DFT results

the aqueous conversion of [In(C3H2O4)2(H2O)2]⁻ (octahedral, singlet, ligand bound by 4 carboxyl O) to [In(C3H2O4)(C3H3O4)(OH)(H2O)2]⁻ (octahedral, singlet, ligand bound by 3 carboxyl O, protonated at carboxyl O), balanced by liquid water; ligand, in any protonation state: malonate by ωB97M-V/SMD//B3LYP-D4 with no outer waters (remark: not checked against measurements; a structure keeps a stray imaginary mode) → ΔG°(25 °C) 30.0 kJ mol⁻¹
the aqueous conversion of [RuF2(OH)2(H2O)2] (octahedral, triplet) to [RuF2(OH)2(H2O)2] (octahedral, singlet) by ωB97M-V/SMD//B3LYP-D4 with no outer waters (remark: not checked against measurements) → ΔG°(25 °C) 36.7 kJ mol⁻¹
aqueous conversion of [Ca(C2H4NO2)(H2O)5]⁺ (pentagonal bipyramidal, singlet, ligand bound by 2 carboxyl O) to [Ca(C2H4NO2)(H2O)5]⁺ (pentagonal bipyramidal, singlet, ligand bound by 1 amine N and 1 carboxyl O), ligand, in any protonation state: glycinate by PBE0-D3(BJ)/SMD//B3LYP-D4 with no outer waters (remark: not checked against measurements) → ΔG°(25 °C) -3.4 kJ mol⁻¹
the aqueous conversion of [CoF4(H2O)2]⁻ (octahedral, singlet) to [CoF4(H2O)2]⁻ (octahedral, quintet) by ωB97M-V/SMD//B3LYP-D4 with 12 explicit outer waters and a learned potential's vibrations (remark: not checked against measurements; unsure by about 10 kJ/mol) → ΔG°(25 °C) 9.0 kJ mol⁻¹
the aqueous conversion of [Cd(NH2OH)2(H2O)5]²⁺ (distorted pentagonal bipyramidal, singlet, ligand bound by 1 O on N and 1 amine N, protonated at O on N and amine N) to [Cd(NH2OH)2(H2O)4]²⁺ (octahedral, singlet, ligand bound by 2 amine N, protonated at O on N ×2), balanced by liquid water; ligand, in any protonation state: hydroxylamine by PBE0-D3(BJ)/SMD//B3LYP-D4 with no outer waters (remark: not checked against measurements) → ΔG°(25 °C) -5.5 kJ mol⁻¹
aqueous conversion of [Zn(NH3)3(H2O)3]²⁺ (distorted octahedral, singlet) to [Zn(NH3)3(H2O)]²⁺ (tetrahedral, singlet), any H2O consumed or released counted as liquid water by r²SCAN-D4/SMD//B3LYP-D4 with no outer waters (remark: not checked against measurements) → ΔG°(25 °C) -15.9 kJ mol⁻¹
aqueous conversion of [Co(C2H3O2)2(H2O)4] (octahedral, quartet, ligand bound by 2 carboxyl O) to [Co(C2H3O2)2(H2O)3] (octahedral, quartet, ligand bound by 3 carboxyl O), balanced by liquid water; ligand, in any protonation state: acetate by LC-ωPBE-D3(BJ)/SMD//B3LYP-D4 with no outer waters (remark: not checked against measurements) → ΔG°(25 °C) -10.0 kJ mol⁻¹
aqueous conversion of [Cu(N2H4)(H2O)5]²⁺ (octahedral, doublet, ligand bound by 1 amine N) to [Cu(N2H4)(H2O)4]²⁺ (square pyramidal, doublet, ligand bound by 1 amine N), balanced by liquid water; ligand, in any protonation state: hydrazine by r²SCAN-D4/SMD//B3LYP-D4 with no outer waters (remark: not checked against measurements) → ΔG°(25 °C) 3.0 kJ mol⁻¹
aqueous conversion of [NiCl2(H2O)4]⁺ (octahedral, doublet) to [NiCl2(H2O)3]⁺ (square pyramidal, quartet), any H2O consumed or released counted as liquid water by r²SCAN-D4/SMD//B3LYP-D4 with no outer waters (remark: not checked against measurements; spin-contaminated) → ΔG°(25 °C) 46.2 kJ mol⁻¹
the aqueous conversion of [Cu(C2H4NO2)(H2O)3]⁺ (square pyramidal, doublet, ligand bound by 1 O on N and 1 carbonyl O, protonated at amide N) to [Cu(C2H4NO2)(H2O)2]⁺ (square planar, doublet, ligand bound by 1 O on N and 1 carbonyl O, protonated at amide N), balanced by liquid water; ligand, in any protonation state: acetohydroxamate by r²SCAN-D4/SMD//B3LYP-D4 with no outer waters (remark: not checked against measurements) → ΔG°(25 °C) 8.4 kJ mol⁻¹
aqueous conversion of [Al(HO2)3(H2O)3] (octahedral, singlet, ligand bound by 3 O, protonated at O ×3) to [Al(HO2)2(H2O2)(OH)(H2O)2] (octahedral, singlet, ligand bound by 2 O and 1 OH, protonated at O ×3 and coordinated O), balanced by liquid water; ligand, in any protonation state: peroxide by ωB97M-V/SMD//B3LYP-D4 with 12 explicit outer waters and a learned potential's vibrations (remark: not checked against measurements; unsure by about 10 kJ/mol) → ΔG°(25 °C) 3.0 kJ mol⁻¹
aqueous conversion of [Co(C4H4O6)(H2O)3] (octahedral, quartet, ligand bound by 1 alcohol OH and 2 carboxyl O, protonated at alcohol O and coordinated alcohol O) to [Co(C4H4O6)(H2O)5] (octahedral, quartet, ligand bound by 1 carboxyl O, protonated at alcohol O ×2), balanced by liquid water; ligand, in any protonation state: L-tartrate by PBE0-D3(BJ)/SMD//B3LYP-D4 with no outer waters (remark: not checked against measurements) → ΔG°(25 °C) 7.2 kJ mol⁻¹
aqueous conversion of [Bi(C4H4O6)(H2O)5]⁺ (pentagonal bipyramidal, singlet, ligand bound by 1 alcohol O and 1 carboxyl O, protonated at alcohol O and carboxyl O) to [Bi(C4H4O6)(H2O)6]⁺ (dodecahedral, singlet, ligand bound by 1 alcohol O and 1 carboxyl O, protonated at alcohol O and carboxyl O), balanced by liquid water; ligand, in any protonation state: L-tartrate by ωB97M-V/SMD//B3LYP-D4 with 12 explicit outer waters and a learned potential's vibrations (remark: not checked against measurements; unsure by about 10 kJ/mol) → ΔG°(25 °C) 5.0 kJ mol⁻¹
aqueous conversion of [Ba(HPO4)(H2O)8] (capped square antiprismatic, singlet, ligand bound by 1 phosphoryl O, protonated at phosphoryl O) to [Ba(HPO4)(H2O)6] (dodecahedral, singlet, ligand bound by 1 phosphoryl O and 1 phosphoryl OH, protonated at coordinated phosphoryl O), balanced by liquid water; ligand, in any protonation state: phosphate by LC-ωPBE-D3(BJ)/SMD//B3LYP-D4 with no outer waters (remark: not checked against measurements) → ΔG°(25 °C) 1.6 kJ mol⁻¹
aqueous conversion of [Fe(C3H4N2)(OH)(H2O)4]⁺ (octahedral, quintet, ligand bound by 1 ring N, protonated at ring N) to [Fe(C3H4N2)(OH)(H2O)2]⁺ (tetrahedral, quintet, ligand bound by 1 ring N, protonated at ring N), balanced by liquid water; ligand, in any protonation state: imidazole by LC-ωPBE-D3(BJ)/SMD//B3LYP-D4 with no outer waters (remark: not checked against measurements) → ΔG°(25 °C) -11.6 kJ mol⁻¹
the aqueous conversion of [Si(C2H3O2)2(OH)2] (tetrahedral, singlet, ligand bound by 2 carboxyl O) to [Si(C2H3O2)2(OH)2(H2O)] (trigonal bipyramidal, singlet, ligand bound by 2 carboxyl O), balanced by liquid water; ligand, in any protonation state: acetate by LC-ωPBE-D3(BJ)/SMD//B3LYP-D4 with no outer waters (remark: not checked against measurements) → ΔG°(25 °C) 18.3 kJ mol⁻¹
aqueous conversion of [In(C3H4N2)(H2O)5]³⁺ (octahedral, singlet, ligand bound by 1 ring N, protonated at ring N) to [In(C3H4N2)(H2O)6]³⁺ (pentagonal bipyramidal, singlet, ligand bound by 1 ring N, protonated at ring N), balanced by liquid water; ligand, in any protonation state: pyrazole by ωB97M-V/SMD//B3LYP-D4 with 12 explicit outer waters and a learned potential's vibrations (remark: not checked against measurements; unsure by about 10 kJ/mol) → ΔG°(25 °C) 13.0 kJ mol⁻¹
aqueous conversion of [Pb(C6H4N3)(H2O)5]⁺ (roughly pentagonal pyramidal, singlet, ligand bound by 1 ring N) to [Pb(C6H4N3)(H2O)3]⁺ (seesaw, singlet, ligand bound by 1 ring N), balanced by liquid water; ligand, in any protonation state: benzotriazole by r²SCAN-D4/SMD//B3LYP-D4 with no outer waters (remark: not checked against measurements) → ΔG°(25 °C) -10.6 kJ mol⁻¹
aqueous conversion of [Ge(C2O4)(OH)2(H2O)2] (octahedral, singlet, ligand bound by 2 carboxyl O) to [Ge(C2O4)(OH)2(H2O)] (trigonal bipyramidal, singlet, ligand bound by 2 carboxyl O), balanced by liquid water; ligand, in any protonation state: oxalate by ωB97M-V/SMD//B3LYP-D4 with 12 explicit outer waters and a learned potential's vibrations (remark: not checked against measurements; unsure by about 10 kJ/mol) → ΔG°(25 °C) 13.0 kJ mol⁻¹
aqueous conversion of [InCl2(OH)(H2O)3] (octahedral, singlet) to [InCl2(OH)(H2O)] (tetrahedral, singlet), any H2O consumed or released counted as liquid water by LC-ωPBE-D3(BJ)/SMD//B3LYP-D4 with no outer waters (remark: not checked against measurements) → ΔG°(25 °C) -3.1 kJ mol⁻¹
aqueous conversion of [Sc(OH)(H2O)5]²⁺ (octahedral, singlet) to [Sc(OH)(H2O)6]²⁺ (pentagonal bipyramidal, singlet), any H2O consumed or released counted as liquid water by ωB97M-V/SMD//B3LYP-D4 with 12 explicit outer waters and a learned potential's vibrations (remark: not checked against measurements; unsure by about 10 kJ/mol) → ΔG°(25 °C) 14.0 kJ mol⁻¹
the aqueous conversion of [Ta(O2)2(OH)2(H2O)]⁻ (distorted pentagonal bipyramidal, singlet, ligand bound by 4 O) to [Ta(O2)2(OH)2]⁻ (trigonal prismatic, singlet, ligand bound by 4 O), balanced by liquid water; ligand, in any protonation state: peroxide by PBE0-D3(BJ)/SMD//B3LYP-D4 with no outer waters (remark: not checked against measurements) → ΔG°(25 °C) 1.1 kJ mol⁻¹
the aqueous conversion of [Hf(NO3)(OH)(H2O)5]²⁺ (dodecahedral, singlet, ligand bound by 2 O) to [Hf(NO3)(OH)(H2O)4]²⁺ (pentagonal bipyramidal, singlet, ligand bound by 2 O), balanced by liquid water; ligand, in any protonation state: nitrate by LC-ωPBE-D3(BJ)/SMD//B3LYP-D4 with no outer waters (remark: not checked against measurements) → ΔG°(25 °C) -10.3 kJ mol⁻¹
aqueous conversion of [In(C2H7NO)2(H2O)2]³⁺ (octahedral, singlet, ligand bound by 2 alcohol OH and 2 amine N, protonated at coordinated alcohol O ×2) to [In(C2H7NO)2(H2O)3]³⁺ (octahedral, singlet, ligand bound by 1 alcohol OH and 2 amine N, protonated at alcohol O and coordinated alcohol O), balanced by liquid water; ligand, in any protonation state: ethanolamine by ωB97M-V/SMD//B3LYP-D4 with 12 explicit outer waters and a learned potential's vibrations (remark: not checked against measurements; unsure by about 10 kJ/mol) → ΔG°(25 °C) 10.0 kJ mol⁻¹
aqueous conversion of [Sr(C6H4O2)(H2O)6] (distorted dodecahedral, singlet, ligand bound by 2 phenolic O) to [Sr(C6H5O2)(OH)(H2O)6] (capped square antiprismatic, singlet, ligand bound by 1 phenolic O and 1 phenolic OH, protonated at coordinated phenolic O), balanced by liquid water; ligand, in any protonation state: catecholate by r²SCAN-D4/SMD//B3LYP-D4 with no outer waters (remark: not checked against measurements) → ΔG°(25 °C) 24.7 kJ mol⁻¹
aqueous conversion of [ZrF(OH)2(H2O)4]⁺ (pentagonal bipyramidal, singlet) to [ZrF(OH)2(H2O)5]⁺ (dodecahedral, singlet), any H2O consumed or released counted as liquid water by LC-ωPBE-D3(BJ)/SMD//B3LYP-D4 with no outer waters (remark: not checked against measurements) → ΔG°(25 °C) 27.3 kJ mol⁻¹
formation of trigonal-bipyramidal [GaF3(OH)(H2O)]⁻(aq) from octahedral [GaF3(OH)(H2O)2]⁻(aq) (both singlets), any H2O consumed or released counted as liquid water by r²SCAN-D4/SMD//B3LYP-D4 with no outer waters (remark: not checked against measurements) → ΔG°(25 °C) -19.6 kJ mol⁻¹
aqueous conversion of [VO2(H3PO4)(H2O)3]⁺ (distorted octahedral, singlet, ligand bound by 1 phosphoryl O, protonated at phosphoryl O ×3) to [VO(H2PO4)(OH)(H2O)3]⁺ (octahedral, singlet, ligand bound by 1 phosphoryl O, protonated at phosphoryl O ×2), balanced by liquid water; ligand, in any protonation state: phosphate by LC-ωPBE-D3(BJ)/SMD//B3LYP-D4 with no outer waters (remark: not checked against measurements) → ΔG°(25 °C) 5.5 kJ mol⁻¹
the aqueous conversion of [Fe(C7H6N2)(OH)(H2O)4]²⁺ (octahedral, sextet, ligand bound by 1 ring N, protonated at ring N) to [Fe(C7H6N2)(OH)(H2O)3]²⁺ (trigonal bipyramidal, sextet, ligand bound by 1 ring N, protonated at ring N), balanced by liquid water; ligand, in any protonation state: benzimidazole by PBE0-D3(BJ)/SMD//B3LYP-D4 with no outer waters (remark: not checked against measurements) → ΔG°(25 °C) 14.3 kJ mol⁻¹
aqueous conversion of [Pb(C6H4O2)(H2O)2] (distorted seesaw, singlet, ligand bound by 2 phenolic O) to [Pb(C6H4O2)(H2O)] (trigonal pyramidal, singlet, ligand bound by 2 phenolic O), balanced by liquid water; ligand, in any protonation state: catecholate by LC-ωPBE-D3(BJ)/SMD//B3LYP-D4 with no outer waters (remark: not checked against measurements) → ΔG°(25 °C) -7.6 kJ mol⁻¹
aqueous conversion of [Ce(HO2)3(H2O)4]⁺ (roughly bicapped square antiprismatic, singlet, ligand bound by 3 O and 3 OH, protonated at coordinated O ×3) to [Ce(HO2)3(H2O)3]⁺ (tricapped trigonal prismatic, singlet, ligand bound by 3 O and 3 OH, protonated at coordinated O ×3), balanced by liquid water; ligand, in any protonation state: peroxide by r²SCAN-D4/SMD//B3LYP-D4 with no outer waters (remark: not checked against measurements) → ΔG°(25 °C) 2.5 kJ mol⁻¹
the aqueous conversion of [Sn(H2O)6]⁴⁺ (octahedral, singlet) to [Sn(H2O)7]⁴⁺ (capped octahedral, singlet), balanced by liquid water by ωB97M-V/SMD//B3LYP-D4 with 12 explicit outer waters and a learned potential's vibrations (remark: not checked against measurements; unsure by about 10 kJ/mol) → ΔG°(25 °C) 28.0 kJ mol⁻¹